Computed values

formula, symmetry, case, theory, remark, result, measured
face-centered cubic Ir(110) surface, -, slab thickness = 8.1 Å, optB88-vdW, -, DOS near EF (about ±0.2 eV) 1.192 states/eV per atom, -
Ti2Cl3I3, Pm, -, PBE+D3(BJ), doubtful, spin polarization near the Fermi level 20.88 %, -
Ni2B, I4/mcm, "Cu dopant on a Ni site (Cu_Ni), on 1 of 16 sublattice sites", DFT-PBEsol, -, DOS near EF (about ±0.4 eV) 0.592 states/eV per atom, -
TiZr3O8, I-42m, -, DFT-PBE, doubtful: it includes the strain energy of another functional's geometry, enthalpy of mixing ΔH_mix from the P42/nmc end members ZrO2 and TiO2 -30.35 meV/atom, -
Si3Ge2Sn(11-20) surface, P3m1, "hydrogen-terminated film, 4.0 Å thick", DFT-PBEsol, -, E_vac − E_CBM 3.02 eV, -
YGa3In2N6, P3m1, "C dopant on a N site (C_N) (site 1 of 6), 16.7% C doping", DFT-PBEsol, -, "lattice parameter a 3.379 angstrom; c 16.91 angstrom; ⟨dNN⟩ (dopant site, 4-fold coordination) 2.132 angstrom; volume change per atom 1.134 %", -
Co2MoB4(001) surface, Immm, slab thickness = 12.4 Å, DFT-PBEsol, -, DOS near EF (about ±0.2 eV) 0.389 states/eV per atom, -
fcc Al, -, -, DFT-PBE, -, bulk elastic modulus 77 GPa, bulk modulus 75.5 GPa (99.996% purity)
W2RuIrO8, Cmm2, "neutral Ir-on-W antisite (site 2 of 2), 24-atom cell, from the pure elements", AM05, doubtful: it includes the strain energy of another functional's geometry, energy of formation 3.33 eV, -
cubic Laves phase Cr2Nb, -, -, DFT (LDA), "doubtful: the average over energy may be far from the value at the Fermi level itself, and can even change the other way", DOS near EF (about ±0.4 eV) 1.033 states/eV per atom, -
fluorite-type CoSi2, Fm-3m, -, DFT-r2SCAN, -, DOS near EF (about ±0.4 eV) 0.339 states/eV per atom, -
AlB2, -, "(10-11) slab, ca. 12 Å thick, outermost aluminum exchanged for magnesium", DFT-PBE, -, DOS near EF (about ±0.2 eV) 0.306 states/eV per atom, -
NiAs-type CuSn(10-10) surface, P63/mmc, slab thickness = 7.3 Å, PET-OMat-S (machine-learned potential), -, specific surface energy 0.69 J m⁻², -
RhRu5, Pmm2, "Pt dopant on a Ru site (Pt_Ru) (site 4 of 7), 5% Pt doping", DFT-PBEsol, -, DOS near EF (about ±0.4 eV) 0.930 states/eV per atom, -
Be6TeS5, Cm, -, DFT-PBEsol, -, polycrystalline transverse sound velocity 4.415 km s⁻¹; Debye temperature (elastic) 585.1 K, -
NbTaN2, P3m1, -, PET-MAD-S 1.6 (machine-learned potential), -, bulk elastic modulus 260 GPa, -
Pb8TeSSe6, P2/m, -, MACE-MPA-0 (machine-learned potential), -, polycrystalline transverse sound velocity 1.661 km s⁻¹; Debye temperature (elastic) 176.4 K, -
In2CO(11-20) surface, R3m, slab thickness = 3.7 Å, MACE-MPA-0 (machine-learned potential), -, specific surface energy 0.77 J m⁻², -
ZrGa2-type Al2Ti(010) surface, -, slab thickness = 12.1 Å, WC, -, DOS near EF (about ±0.2 eV) 0.463 states/eV per atom, -
GaTeCl, -, sheet, DFT (LDA), -, E_vac − E_CBM 4.26 eV, -
ZnHgSSe(11-20) surface, R3m, slab thickness = 8.3 Å, DFT-HSE06, -, computed bandgap 2.05 eV, -
fluorite-type NiSi2, -, "neutral Ni vacancy (V_Ni), periodic cell with 24 atoms", DFT-PBEsol, -, average outward relaxation of the first-neighbor shell around the defect -0.094 angstrom; maximum displacement of a host atom from its unrelaxed position 0.094 angstrom, -
AlMo2N3, R32, -, PET-OMat-S (machine-learned potential), -, volume per atom 9.8 Å³/atom, -
Ta2C, Pbcn, "(001) surface, 8.1 Å film", DFT-PBEsol, -, DOS near EF (about ±0.2 eV) 0.755 states/eV per atom, -